## gaseous GeCl2(OH)2, name: dichlorodihydroxygermane
binary-encounter-Bethe (BEB) theory on G0W0 levels//ωB97X-D3(BJ) results
remark: not checked against measurements
total ionization cross section at an incident electron energy of 200 eV: 10.3 Å²
total ionization cross section at an incident electron energy of 500 eV: 6.08 Å²
total ionization cross section at an incident electron energy of 1000 eV: 3.70 Å²